DFT results

In,Ta:ZrO<sub>2</sub>, orthorhombic Pbcn, 6.25% In + 6.25% Ta on cation sites, fully relaxed, single Zr<sub>28</sub>In<sub>2</sub>Ta<sub>2</sub>O<sub>64</sub> SQS
functional: r2SCAN meta-GGA
remark: not checked against measurements
shortest edge of the pseudocubic cell: 4.973 Å
middle edge of the pseudocubic cell: 5.227 Å
longest edge of the pseudocubic cell: 5.728 Å

cerium-doped tetragonal-phase ZrO<sub>2</sub> (P42/nmc), doping level 9.38% of cation sites, fully relaxed, single Zr<sub>29</sub>Ce<sub>3</sub>O<sub>64</sub> SQS
functional: GGA-PBEsol
shortest edge of the pseudocubic cell: 5.100 Å
middle edge of the pseudocubic cell: 5.107 Å
longest edge of the pseudocubic cell: 5.192 Å

Be-doped orthorhombic Pbcn Hf<sub>0.5</sub>Zr<sub>0.5</sub>O<sub>2</sub> with 3.12% of cation sites doped and charge-compensating O vacancies on 1.56% of O sites, fully relaxed, single Zr<sub>16</sub>Hf<sub>15</sub>BeO<sub>63</sub> SQS
functional: GGA-PBEsol
remark: not checked against measurements
shortest edge of the pseudocubic cell: 4.970 Å
middle edge of the pseudocubic cell: 5.183 Å
longest edge of the pseudocubic cell: 5.652 Å

antipolar orthorhombic (Pbca) HfO2 with uncompensated vacancies on 4.69% of the O sites, stress-free, Hf32O61 cell
functional: r2SCAN meta-GGA
remark: not checked against measurements
shortest edge of the pseudocubic cell: 5.002 Å
middle edge of the pseudocubic cell: 5.034 Å
longest edge of the pseudocubic cell: 5.233 Å

Mg-doped, O-deficient tetragonal Hf<sub>0.5</sub>Zr<sub>0.5</sub>O<sub>2</sub> (P42/nmc) with Mg on 3.12% of cation sites and compensating vacancies on 1.56% of O sites, epitaxial constraint: polar phase (001), biaxial strain -1%, orientation of lowest energy for this phase, 1 SQS, Zr<sub>16</sub>Hf<sub>15</sub>MgO<sub>63</sub>
functional: r²SCAN+rVV10
remark: not checked against measurements
shortest edge of the pseudocubic cell: 4.988 Å
middle edge of the pseudocubic cell: 5.082 Å
longest edge of the pseudocubic cell: 5.189 Å

antipolar o-HfO<sub>2</sub> (Pbca) with 3.12% Ca cation substitution compensated by 1.56% vacancies on the O sublattice, epitaxial constraint: polar phase (111), biaxial strain -3%, orientation of lowest energy for this phase, 1 SQS, Hf<sub>31</sub>CaO<sub>63</sub>
functional: r2SCAN meta-GGA
remark: not checked against measurements
shortest edge of the pseudocubic cell: 4.963 Å
middle edge of the pseudocubic cell: 5.035 Å
longest edge of the pseudocubic cell: 5.181 Å

antipolar o-ZrO<sub>2</sub> (Pbca) with 6.25% Y cation substitution compensated by 1.56% vacancies on the O sublattice, epitaxial constraint: polar phase (001), biaxial strain -2%, orientation of lowest energy for this phase, 1 SQS, Zr<sub>30</sub>Y<sub>2</sub>O<sub>63</sub>
functional: r²SCAN+rVV10
remark: not checked against measurements
shortest edge of the pseudocubic cell: 4.975 Å
middle edge of the pseudocubic cell: 5.175 Å
longest edge of the pseudocubic cell: 5.283 Å

Gd,Si-codoped t-ZrO<sub>2</sub> (P42/nmc) with 12.5% Gd and 6.25% Si on the cation sublattice and 3.12% of O sites vacant for charge compensation, fully relaxed, single Zr<sub>26</sub>Gd<sub>4</sub>Si<sub>2</sub>O<sub>62</sub> SQS
functional: HSE06 hybrid DFT
remark: not checked against measurements; the tetragonal cell is distorted, and is tetragonal only on average
shortest edge of the pseudocubic cell: 5.102 Å
middle edge of the pseudocubic cell: 5.150 Å
longest edge of the pseudocubic cell: 5.165 Å